DFT-r2SCAN run on Zn3RhBa3 (#63) finished: magnetization M = 0.0 μB/atom
r2SCANh run on In7Sc24PrS48 (#146) (remark: 4f moments left out) finished: magnetization M = 0.0 μB/atom
r2SCAN+rVV10 run on TaTe4 (#124) finished: magnetization M = 0.0 μB/atom
PBE0 run on Al2Y4O9 (#14) finished: magnetization M = 0.0 μB/atom
DFT-r2SCAN run on TaFe2B2 (I4/mmm) (remark: the magnetic order is undecided) finished: magnetization M = 0.9 μB/atom
DFT-HSE06 run on TbP5 (#11) (remark: 4f moments left out) finished: magnetization M = 0.0 μB/atom
r2SCAN+rVV10 run on ordered LaI0.5Cl2.5 (#6) finished: magnetization M = 0.0 μB/atom
r2SCAN+rVV10 run on Sn2Te3 (#62) finished: magnetization M = 0.0 μB/atom
r2SCAN+rVV10 run on TaSe4 (C2/c) finished: magnetization M = 0.0 μB/atom
r2SCAN+rVV10 run on Al3Pt2 (#164) finished: magnetization M = 0.0 μB/atom
DFT-r2SCAN run on pyrite-type MgSe2 finished: magnetization M = 0.0 μB/atom
r2SCAN+rVV10 run on Heusler InPt2Sc finished: magnetization M = 0.0 μB/atom